Simulation summary

At the r2SCAN+rVV10 level, HF adsorbed on Si(100)-(2×1), with one OH and one H on each dimer, and every OH on the same side of the row (coverage 0.85 per nm², intact) shows a net Bader charge on the adsorbate of -0.04 e and a vacuum level shift on adsorption of 0.36 eV. At the rev-vdW-DF2 level, the CH$_{2}$NH$_{2}$/Ni(111) adsorption system shows a net Bader charge on the adsorbate of -0.01 e, a work function change on adsorption (one adsorbate per 0.85 nm²) of -1.11 eV and a highest harmonic wavenumber of the adsorbate of 3426 cm-1. According to r2SCAN+rVV10, O(ads) on H-precovered Co(0001) (fcc-site H, θ_H = 1 ML) (coverage 1.19 per nm²) (remark: at best metastable, as a reacted form is lower in r2SCAN+rVV10; a bond of the surface opens) has a net Bader charge on the adsorbate of -0.93 e, a work function change on adsorption of 0.23 eV and a magnitude of the adsorbate's Hirshfeld spin moment of 0.19 μB. According to rev-vdW-DF2, Al(CH3)2Cl adsorbed on Al-terminated θ-CuAl2(001) precovered with 15.7 Al per nm² (1.46 nm² cell) has a net Bader charge on the adsorbate of -0.29 e, a work function change on adsorption of 0.07 eV and a highest harmonic wavenumber of the adsorbate of 2995 cm-1. According to rev-vdW-DF2, Hf(CH3NCH2) adsorbed on Hf/N-terminated HfN(100) (remark: the program warned about an electronic state) has a net Bader charge on the adsorbate of -0.32 e, a work function change on adsorption (one adsorbate per 1.03 nm²) of 0.04 eV and a highest harmonic wavenumber of the adsorbate of 2957 cm-1. At the rev-vdW-DF2 level, AlH(acac) adsorbed on Al-terminated RuAl(100) (acac: acetylacetonate) shows a net Bader charge on the adsorbate of -1.16 e, a work function change on adsorption (one adsorbate per 1.07 nm²) of 0.23 eV and a highest harmonic wavenumber of the adsorbate of 3053 cm-1. At the rev-vdW-DF2 level, ScCpCl adsorbed on Sc/Si-terminated ScSi(010) (axes c < a < b) (remark: the program warned about an electronic state) shows a net Bader charge on the adsorbate of -0.32 e, a work function change on adsorption (one adsorbate per 1.16 nm²) of 0.26 eV and a highest harmonic wavenumber of the adsorbate of 3138 cm-1. At the rev-vdW-DF2 level, Mo(PF$_{3}$)$_{6}$ on Mo(110) with 6.8 preadsorbed O atoms per nm² (1.75 nm² cell) shows a net Bader charge on the adsorbate of -0.07 e, a work function change on adsorption of -0.15 eV and a highest harmonic wavenumber of the adsorbate of 911 cm-1.